Formula	Symmetry	Theory	Volume [Å³ per atom]
CuGdGe	P63/mmc	DFT (PBEsol)	18.9
LaLu5N6	C2/m	DFT (PBEsol)	13.9